Simulation summary

Compound & Space group & Case & Method & Remark & Result \\
\hline
Si(nPr)Cl3 adsorbed on Ru(0001), with a quarter layer of O in hcp hollows (2×2) & - & coverage 0.99 per nm², reacted: split into SiC3H7Cl (on O and Ru) and 2 × Cl (on Ru), 2 Si-Cl bonds opened & vdW-DF2 & not checked against measurements; other products may be lower & reactive adsorption energy from the gas (negative if exothermic) -1.47 eV \\
amorphous In-Ga-Zn oxide (In:Ga:Zn = 3:1:2) & - & O atom (bonded to 2 In and 2 Zn; 2.98 Å from the defect) at interstitial H (charge -1; as H on metal; nearest metals In at 1.8 Å, In at 2.0 Å, In at 2.8 Å, In at 3.0 Å and In at 3.4 Å) & r2SCAN & such values missed their lab check; a learned potential made the glass; usually not the lowest form at this charge; includes a lasting rearrangement of the glass & nuclear quadrupole coupling constant C_Q of ¹⁷O -2.51 MHz; electric-field-gradient (EFG) asymmetry η 0.32 \\
Ga$_{2}$O$_{3}$ in the amorphous state & - & O atom (bonded to 3 Ga; 2.62 Å from the defect) at interstitial H (charge -1; as H on metal; nearest metals Ga at 1.6 Å, Ga at 2.4 Å, Ga at 2.6 Å, Ga at 2.9 Å and Ga at 2.9 Å) & HSE06 on r2SCAN geometries & such values missed their lab check; a learned potential made the glass; the structure isn't a minimum in HSE06; usually not the lowest form at this charge & nuclear quadrupole coupling constant C_Q of ¹⁷O 5.48 MHz \\
InGaZnO$_{4}$ (IGZO) & P2/m, No. 10 & $\mathrm{Mg_{Zn}}$–$\mathrm{Sn_{In}}$ center, Ga and Zn ordered in rows, charge +1, on the In site with 6 O at 2.17 to 2.23 Å, atom: Mg with 5 O at 1.96 to 2.19 Å, part of the defect & r2SCAN & - & net Bader charge on Mg in the ground state 1.67 e \\
gaseous MoOCl(NEt2)⁺ & - & cation of: chloro(diethylamido)oxomolybdenum & ωB97M-V//ωB97X-D3(BJ) & - & multiplicity of the most stable spin state 2 \\
Ga substituting for Al at the Σ5 (210)[001] symmetric tilt grain boundary in fcc Al & - & one Ga atom per 0.18 nm² of boundary, pulled along its normal at 0 K with the lateral lattice held, 32-site bicrystal 4.0 Å across at its narrowest with boundaries 15 Å apart, strain counted from the clean bicrystal's length & r2SCAN & - & distance between the Al-Al neighbours that the load stretches most (at the highest stress) 3.72 Å; radius of the largest void, to the nearest nucleus (at the highest stress) 2.5 Å; largest lateral slip between neighbouring atoms (at the highest stress) 0.2 Å \\
NiAl (nickel monoaluminide) & Pm$\bar{3}$m, No. 221 & strained along the (100) plane normal, no lateral cell relaxation & r2SCAN & run without spin, though a magnetic state lies lower at the highest stress & relative change in volume ΔV/V$_{0}$ under 1.2% tensile strain 1.2 %; relative change in volume ΔV/V$_{0}$ under 3% tensile strain 3.0 %; relative change in volume ΔV/V$_{0}$ under 6% tensile strain 6.0 %; relative change in volume ΔV/V$_{0}$ under 9% tensile strain 9.0 %; relative change in volume ΔV/V$_{0}$ under 12% tensile strain 12.0 %; relative change in volume ΔV/V$_{0}$ under 15% tensile strain 15.0 % \\
hydrogen-passivated (2×1) reconstruction of the silicon (001) surface, outside the reaction site & - & reaction SiH2Cl2(g) → SiH2Cl* + Cl* (dissociative adsorption; SiH2Cl goes to the P atom and Cl to the Si atom) at the two atoms of one dimer (bare Si and bare P), 2.36 nm² surface cell & transition-state theory on rev-vdW-DF2//r2SCAN+rVV10 & r2SCAN+rVV10 missed its lab check on barriers; a barrierless path may exist & log10(rate/s⁻¹) per free site from the gas at 1 Torr, 400 °C -3.4; log10(rate/s⁻¹) per free site from the gas at 1 Torr, 600 °C -2.2; log10(rate/s⁻¹) per free site from the gas at 1 Torr, 800 °C -1.4; log10(rate/s⁻¹) per free site from the gas at 1 Torr, 1000 °C -0.8; log10(k/s⁻¹) from the adsorbed state at 400 °C 5.2; log10(k/s⁻¹) from the adsorbed state at 600 °C 6.8 \\
clean beta-phase Mo$_{2}$N(001) substrate after HCOOH adsorption & - & adsorbed without dissociation, 0.69/nm² & vdW-DF2 & the surface is metastable, as it has a lower form & min. d(C–Mo), adsorbate C to surface Mo 2.31 Å \\
the aqueous cleavage of the Ga-As bond of GaCl2(H2O)-AsH2 (a cluster model of GaAs) by HCl & - & 3 further explicit waters, etchant at 1 mol/L, its parts already together, a path on which the metal first binds the new group & ωB97M-V/SMD//B3LYP-D4 & this method missed its lab check; the metal has fewer neighbors than in many solids, so may react far more easily than its film; the metal may hold too few waters; ωB97M-V's barriers on metals are below measured ones & gas-phase ΔE$_{el}$ part of the activation Gibbs energy at 25 °C 49.1 kJ/mol; continuum solvation contribution to the Gibbs energy of activation at 25 °C 5.5 kJ/mol; ZPE correction to the activation free energy at 25 °C -9.3 kJ/mol; thermal enthalpy component of the free energy barrier at 25 °C -2.3 kJ/mol; -TΔS term in the Gibbs free energy barrier at 25 °C 6.2 kJ/mol \\
product complex of the gas-phase ligand exchange Rh(C2H4)2(acac) + Al(CH3)3 → Rh(C2H4)2(CH3) + Al(acac)(CH3)2 & - & singlet; acac: acetylacetonate & ωB97X-D3(BJ) & - & rhodium–oxygen distance for the bond that the reaction cleaves 2.38 Å; MBO(Rh–O) for the bond broken during the reaction 0.08; aluminum–carbon distance for the bond that the reaction cleaves 4.36 Å; MBO(Al–C) for the bond broken during the reaction 0.00; r(Rh–C) for the bond made in the reaction 2.01 Å; bond order (Mayer) of the Rh–C bond formed on going from reactants to products 1.06 \\
Ir (iridium) & Fm$\bar{3}$m, No. 225 & free-standing (111) nanofilm (thickness 1.11 nm), slab of 5 atomic layers, ordered H adlayer (7.8 atoms/nm²) on the top surface & r2SCAN & - & Fermi-level DOS normalized per conductor atom 0.963 states/(eV atom) \\
InNi$_{2}$Ti$_{2}$ & P4$_{2}$/mnm, No. 136 & at the r2SCAN equilibrium geometry & r2SCAN + spin-orbit coupling + Boltzmann transport with a constant mean free path & not checked against measurements & orbital contribution to the transverse MR ratio (3-axis avg., B·λ = 100 T·nm) 2.7 %; orbital contribution to the transverse MR ratio (3-axis avg., B·λ = 1000 T·nm) 44 %; ordinary (orbital) longitudinal magnetoresistance averaged over three axes at a field–mean-free-path product of 100 T nm 1.2 %; ordinary (orbital) longitudinal magnetoresistance averaged over three axes at a field–mean-free-path product of 1000 T nm 18 % \\
the reaction NH3* → NH2* + H* on Mo(110) precovered with 1.7 C6H6 per nm² & - & 1.75 nm² cell & harmonic transition-state theory on RPBE//rev-vdW-DF2 & - & 200 °C forward rate constant, log10(k/s⁻¹) 7.3; 300 °C forward rate constant, log10(k/s⁻¹) 8.1; 400 °C forward rate constant, log10(k/s⁻¹) 8.7; log10 of the reverse reaction rate per site in s⁻¹ at unit coverages and 300 °C 1.1 \\
non-crystalline In–Ga–Zn oxide with [In]:[Ga]:[Zn] = 1:2:1 & - & O vacancy (charge +1; the missing O was bonded to 1 In, 2 Ga and 1 Zn; nearest metals Ga at 1.9 Å, Zn at 2.0 Å, In at 2.3 Å, Ga at 2.5 Å and Ga at 3.1 Å) & r2SCAN & not checked against measurements; a learned potential made the glass; this form is never the stable one in HSE06 & root-mean-square width of the entire electron spin resonance spectrum arising from indium, gallium and hydrogen hyperfine interactions 59.4 mT; residual In, Ga and H hyperfine-induced ESR width without the dominant nucleus (SD of the full spectrum about its centre) 34.1 mT; spin participation ratio (as a fraction of a cell of about 170 atoms) 0.067 \\
bare TiN(100) surface & - & MoO2Br2 adsorbed on a full inhibitor layer of acetic acid (bound by AcOH → C2H3O2* + ½ H2; 5.6 per nm²), 1.78 nm² supercell & rev-vdW-DF2//r2SCAN+rVV10 & not checked against measurements; the adsorbed precursor is ionized, so this holds only at about one per cell & ΔE$_{ads}$ for the molecularly adsorbed state (negative = stable) -0.65 eV \\
first transition state in the aqueous cleavage of the Al-Sb bond of Al(OH)2(H2O)-SbH2 (a cluster model of AlSb) by acid hydrolysis with H3O⁺ & - & 3 further explicit waters, etchant at 1 mol/L, hydrolysis; at this point: Al-Sb breaks & B3LYP-D4/C-PCM & - & Al–Sb(leaving group) distance 3.590 Å; magnitude of the imaginary wavenumber 109 cm^-1 \\
cyclo-CH$_{2}$CH$_{2}$CH$_{2}$CH$_{2}$CH$_{2}$ adsorption structure on Rh(211) & - & - & detailed balance with unit sticking on optB88-vdW//rev-vdW-DF2 & the same calculation in rev-vdW-DF2 missed its lab check on binding energies & log10 of the rate constant for desorption in s⁻¹ at 200 °C 8.0; log10 of the rate constant for desorption in s⁻¹ at 300 °C 9.4; log10 of the rate constant for desorption in s⁻¹ at 400 °C 10.4 \\
HF-facilitated hydrolytic rupture of the boron–fluorine bond of [B(OH)$_{2}$F-F]⁻ under aqueous conditions & - & reactants plus 3 explicit H2O, etchant conc. 1 M, dissociative mechanism & ωB97M-V/SMD//B3LYP-D4 & this method missed its lab check & electronic energy of the reactant complex relative to the isolated reactants -50.6 kJ/mol; electronic energy of the first transition state relative to the separated reactants (B-F breaks and H transfer) -6.9 kJ/mol; electronic energy of the intermediate relative to the separated reactants (with the bond broken and nothing in its place) -24.5 kJ/mol; electronic energy of the second transition state relative to the separated reactants (B-O forms and H transfer) -16.8 kJ/mol; E$_{el}$(product complex) − E$_{el}$(separated reactants) -24.7 kJ/mol \\
antipolar Pbca phase of ZrO$_{2}$ with 3.12% Te substitution on the cation sublattice & - & zero stress, one Zr$_{31}$TeO$_{64}$ special quasirandom structure (SQS) & r2SCAN+rVV10 & - & V per cation 33.82 Å3 \\
freestanding HfO$_{2}$ membrane with (001) faces and 6 cation layers, derived from the polar oIII polymorph (Pca2_1) & - & slab at -3% equibiaxial strain, polar axis along [001], coverage of 1 OH⁻ (positive face) and 1 H⁺ (negative face) per 25 Å² & r2SCAN+rVV10 & not checked against measurements & average M–O_2c bond length on the positive polar face 1.98 Å; average Bader charge of 2-fold coordinated O on the positive polar surface -1.28 e; average M–O_4c bond length on the positive polar face 2.17 Å; average Bader charge of 4-fold coordinated O on the positive polar surface -1.34 e; average cation–OH bond length for 2-fold coordinated OH on the positive polar surface 2.19 Å; average QTAIM charge of OH with 2 cation neighbors at the surface with positive polarization charge -0.69 e \\
amorphous In-Zn oxide (In:Zn = 1:3) & - & O atom (bonded to 1 In and 3 Zn; 3.58 Å from the defect) at interstitial H (charge +1; as a hydroxyl; nearest metals Zn at 2.5 Å, Zn at 2.5 Å, Zn at 2.6 Å, Zn at 2.6 Å and Zn at 2.6 Å) & r2SCAN & such values missed their lab check; a learned potential made the glass; includes a lasting rearrangement of the glass & nuclear quadrupole coupling constant C_Q of ¹⁷O 2.54 MHz; electric-field-gradient (EFG) asymmetry η 0.72 \\
hydroxylated α-Al$_{2}$O$_{3}$(0001) with 15.3 bridge-bonded OH per nm², in which 10.2 OH per nm² have been substituted by Br & - & removal of one surface atom as AlBr3(g), 1.37 nm² surface cell & r2SCAN+rVV10 & not checked against measurements; a rebuilt layer, which a real surface needn't reach; an upper bound & removal energy at the easiest site found, with any ligands taken from the surface 1.18 eV \\
non-crystalline In–Ga–Zn oxide with [In]:[Ga]:[Zn] = 2:1:2 & - & O atom (bonded to 1 In and 2 Ga; 3.10 Å from the defect) at interstitial H (charge -1; as H on metal; nearest metals Ga at 1.7 Å, In at 1.9 Å, In at 3.0 Å, Ga at 3.0 Å and In at 3.2 Å) & HSE06 on r2SCAN geometries & such values missed their lab check; a learned potential made the glass; usually not the lowest form at this charge & nuclear quadrupole coupling constant C_Q of ¹⁷O 4.93 MHz \\